When an O vacancy with Mg in place of Hf beside it near the interface of amorphous HfO2 on amorphous In2O3 (0.6 Å into the amorphous In2O3 from interface 1) is calculated with TASK (remark: one site in one model; a metastable level in HSE06; the glass itself may hold the carrier; a nearby site is lower; a lower state of another sort isn't counted; the same calculation in HSE06 missed its lab check), the (+1/0) charge transition level above the VBM of amorphous In₂O₃ is 0.68 eV.
When Y migration by the vacancy mechanism in Ta2AlC [P63/mmc] (starting from Y on Al's site and a vacancy of Al, whose lowest pair has Y moved to Ta's site) is calculated with DFT (r2SCAN) (remark: not checked against measurements; the host rearranges differently round the pair and the lone vacancy), the vacancy–solute binding energy, positive for attraction is 0.47 eV.
When the gas-phase reaction between TiI₄ and GeH₃ yielding TiI₃ and GeH₃I by abstraction is calculated with CCSD(T)//ωB97X-D3(BJ) (remark: the same calculation in ωB97M-V missed its lab check on transition metals' reaction enthalpies), the 298 K reaction enthalpy is -36.4 kJ mol⁻¹.
When the reactant complex of the gas-phase ligand exchange AlH(CH3)2 + Si(CH3)3(N(CH3)2) → AlH(N(CH3)2)(CH3) + Si(CH3)4 (singlet) is calculated with ωB97X-D3(BJ), the Al-C bond length (bond that breaks during the reaction) is 1.98 Å, the Mayer bond order of the Al–C bond broken in the reaction is 1.06, the Si-N bond length (bond that breaks during the reaction) is 1.82 Å, the Mayer bond order of the Si–N bond broken in the reaction is 0.84, the distance between the Al and N atoms that become bonded in the reaction is 2.07 Å and the Mayer bond order for the aluminum–nitrogen bond established in the course of the reaction is 0.45.
When zinc and germanium co-doped zinc blende GaN, 16.7 at.% Zn and 16.7 at.% Ge on the cation sublattice (stress-free, one quasi-random Ga32Zn8Ge8N48 cell) is calculated with DFT (PBEsol) (remark: not checked against measurements), the a is 4.501 Å.
When gaseous CrCp(NH2) (name: amido(cyclopentadienyl)chromium) is calculated with ωB97M-V//ωB97X-D3(BJ), the proportion of Cr 3d character in the extra electron's orbital in the optimised anion structure is 66 %, the proportion of C 2p character in the extra electron's orbital in the optimised anion structure is 13 %, the proportion of N 2p character in the extra electron's orbital in the optimised anion structure is 9 %, the proportion of Cr 4s character in the extra electron's orbital in the optimised anion structure is 8 % and the rms radius of the anion orbital holding the extra electron after geometry relaxation is 1.6 Å.
We ran RPBE//rev-vdW-DF2 on the loss of one H atom from adsorbed H₂O to the Mo(321) surface, leaving OH* and H*, at a CO precoverage of 9.0 per nm² (1.11 nm² cell) (remark: the layer rearranges into a higher form than its reference, and a lower one may exist; the layer has a lower arrangement that the search missed; the search may have missed a lower arrangement of the layer) and found that its activation barrier relative to the adsorbed reactant is 1.11 eV.
When a Cl atom (in Cl3HOW; bonded to W; one of 3 alike) of the adsorbed product of the step O-WCl4* + H2O → O-WCl3(OH)* + HCl (earlier: WCl5 binds at O-H and loses Cl as HCl) on hydroxylated α-Al₂O₃(0001) surface with 15.3 bridging OH groups per nm² (coverage 0.73 per nm²) is calculated with r2SCAN ΔSCF on r2SCAN+rVV10 geometries (remark: not checked against measurements; the product may have lower forms), the Cl 2p3/2 binding energy shift relative to Cl bonded to H in gas-phase HCl is -5.25 eV, the initial-state term of ΔEB(Cl 2p3/2) relative to Cl attached to H in HCl gas is -2.57 eV and the electronic relaxation part of the chlorine 2p3/2 XPS shift, referenced to Cl attached to H in HCl vapour is -2.68 eV.
We ran HISS on a Re substitutional on In in bixbyite In₂O₃ (on the In site with 6 O neighbours at a mean 2.18 Å, net spin 2 μB at charge +2 and 3 μB at charge +1, in a metastable form at charge +2) (remark: such barriers missed their lab check, and real ones can be far lower) and found that its classical electron-capture energy barrier from the crossing of the configuration-coordinate curves, initial charge +2 is 0.03 eV and its electron capture barrier from Marcus theory (initial charge state +2) is 0.04 eV.
We ran r2SCAN-D4//ωB97X-D3(BJ) on an intermediate of the gas-phase ligand exchange Rh(CH2CHCH2)3 + TiCl4 → Rh(CH2CHCH2)2Cl + Ti(CH2CHCH2)Cl3 (singlet, with both the old and the new bonds) (remark: not checked against measurements) and found that its ΔH(298 K) relative to separated reactants is 13.2 kJ mol⁻¹.
We ran rev-vdW-DF2 on H atom transfer from adsorbed CH₃ to the Al-terminated Ni₂Al₃(101̄1) surface, leaving CH₂* (remark: not checked against measurements) and found that its reaction energy relative to isolated adsorbed species, without coadsorbate interactions is -0.02 eV.
When one Si atom on free-standing monolayer h-BN with a vacancy cluster of one B and its three nearest neighbours is calculated with r2SCAN+rVV10 (remark: r2SCAN+rVV10 missed the one such barrier measured; bonds of the sheet break open; only between two bound sites, not for getting free; leaving the opening costs more), the sheet-crossing barrier Eb referenced to the landing site is 1.52 eV.